Calculated properties

DFT-r2SCAN predicts that Ra2Sc2O5 (space group Ima2) has a mass density of 6.76 g/cc, an energy relative to the most stable decomposition products of 42 meV per atom and a cohesive energy Ec of 6.08 eV atom⁻¹.
Measurements on K3BP2 (monoclinic) find a density of 1.802 g/cm³ (single crystal, X-ray density). r²SCAN+rVV10 gives K3BP2 (space group Immm) a mass density of 1.82 g/cc, an energy relative to the most stable decomposition products of 17 meV per atom and a cohesive energy Ec of 3.22 eV atom⁻¹.
As measured, ScVO4 (I41/amd) has a density of 3600 kg/m³. DFT-r2SCAN predicts that ScVO4 (scandium vanadate) (space group Cmcm, no. 63) has a mass density of 3.40 g/cc, an energy relative to the most stable decomposition products of 13 meV per atom and a cohesive energy Ec of 6.47 eV atom⁻¹.
r²SCAN+rVV10 gives beta-vanadyl phosphate a mass density of 3.33 g/cc, an energy relative to the most stable decomposition products of 6 meV per atom and a cohesive energy Ec of 5.72 eV atom⁻¹.
DFT-r2SCAN predicts that NbPbS2 (space group P6_3/mmc, no. 194) has a mass density of 6.87 g/cc, an energy relative to the most stable decomposition products of -21 meV per atom, a cohesive energy Ec of 4.84 eV atom⁻¹ and a DOS(EF) of 0.30 per eV per atom.
DFT-r2SCAN predicts that AgAlO2 (silver aluminate) (space group Pna2_1, no. 33) has a mass density of 5.44 g/cc, an energy relative to the most stable decomposition products of 83 meV per atom and a cohesive energy Ec of 5.14 eV atom⁻¹.
DFT-r2SCAN gives InAlS3 (space group Cc) a mass density of 3.21 g/cc, an energy relative to the most stable decomposition products of 39 meV per atom and a cohesive energy Ec of 3.95 eV atom⁻¹.
DFT-r2SCAN predicts that As2Cd2K (space group P-3m1, no. 164) has a mass density of 4.96 g/cc, an energy relative to the most stable decomposition products of 75 meV per atom, a cohesive energy Ec of 2.09 eV atom⁻¹ and a DOS(EF) of 0.58 per eV per atom.
When LiOH (P4/nmm) is measured, the density is 1430 kg/m³. r²SCAN+rVV10 gives LiOH (space group P-3m1) a mass density of 1.54 g/cc and an energy relative to the most stable decomposition products of 42 meV per atom.
DFT-PBE gives BeIr2 (space group I4/mmm, no. 139) a mass density of 17.91 g/cc, an energy relative to the most stable decomposition products of 72 meV per atom, a cohesive energy Ec of 6.43 eV atom⁻¹ and a DOS(EF) of 0.88 per eV per atom.
DFT-r2SCAN predicts that C2CdMg2Ti3 (space group P3m1, no. 156) has a mass density of 4.42 g/cc, an energy relative to the most stable decomposition products of 12 meV per atom, a cohesive energy Ec of 4.81 eV atom⁻¹ and a DOS(EF) of 0.29 per eV per atom.
DFT-r2SCAN gives MgCu4In (space group F-43m) a mass density of 7.66 g/cc, an energy relative to the most stable decomposition products of -26 meV per atom, a cohesive energy Ec of 3.41 eV atom⁻¹ and a DOS(EF) of 0.42 per eV per atom.
r²SCAN+rVV10 predicts that Ba2LaN2 (space group R-3m, no. 166) has a mass density of 5.40 g/cc, an energy relative to the most stable decomposition products of 15 meV per atom, a cohesive energy Ec of 4.66 eV atom⁻¹ and a DOS(EF) of 0.43 per eV per atom.
r²SCAN+rVV10 predicts that CdCl4Tl2 (space group C2/c, no. 15) has a mass density of 5.64 g/cc, an energy relative to the most stable decomposition products of 32 meV per atom and a cohesive energy Ec of 2.91 eV atom⁻¹.
DFT-r2SCAN gives Ni2Si2U (space group I4/mmm, no. 139) a mass density of 9.15 g/cc, an energy relative to the most stable decomposition products of -94 meV per atom, a cohesive energy Ec of 5.52 eV atom⁻¹ and a DOS(EF) of 0.56 per eV per atom.
When CaH2 (Pnma) is measured, the cohesive energy is 2.75 eV per atom. When CaH2 (distorted PbCl2 type, Pnma) is measured, the density is 1.9 g/cm³. DFT-r2SCAN gives Ni2In-type calcium hydride (space group P6_3/mmc, no. 194) a mass density of 2.10 g/cc, an energy relative to the most stable decomposition products of 61 meV per atom and a cohesive energy Ec of 2.86 eV atom⁻¹.
DFT-r2SCAN predicts that Be2N2Sr (space group P-3m1, no. 164) has a mass density of 4.35 g/cc and a cohesive energy Ec of 4.73 eV atom⁻¹.
Experiment gives NaAlH4 (I41/a) a density of 1.24 g/cm³ (298 K). DFT-r2SCAN predicts that tetragonal sodium alanate has a mass density of 1.32 g/cc, an energy relative to the most stable decomposition products of -14 meV per atom and a cohesive energy Ec of 2.54 eV atom⁻¹.
DFT-r2SCAN predicts that AuBr4CsO12 (space group C2, no. 5) has a mass density of 4.37 g/cc, an energy relative to the most stable decomposition products of 281 meV per atom and a cohesive energy Ec of 2.46 eV atom⁻¹.
DFT-r2SCAN gives tetradymite-type Hf2PTe2 a mass density of 8.32 g/cc, an energy relative to the most stable decomposition products of -1 meV per atom, a cohesive energy Ec of 5.30 eV atom⁻¹ and a DOS(EF) of 0.29 per eV per atom.
DFT-r2SCAN gives Ca2MgO6Te (space group P2_1/c, no. 14) a mass density of 4.67 g/cc, an energy relative to the most stable decomposition products of -24 meV per atom and a cohesive energy Ec of 5.07 eV atom⁻¹.
r²SCAN+rVV10 predicts that BaBi2 (space group Cmcm) has a mass density of 8.37 g/cc, a cohesive energy Ec of 3.23 eV atom⁻¹ and a DOS(EF) of 0.244 per eV per atom.
DFT-r2SCAN predicts that beta-strontium cyanamide has a mass density of 3.08 g/cc, an energy relative to the most stable decomposition products of -415 meV per atom and a cohesive energy Ec of 5.73 eV atom⁻¹.
DFT-r2SCAN predicts that Cs2O2Zn (space group I4/mmm, no. 139) has a mass density of 4.50 g/cc, an energy relative to the most stable decomposition products of 31 meV per atom and a cohesive energy Ec of 3.11 eV atom⁻¹.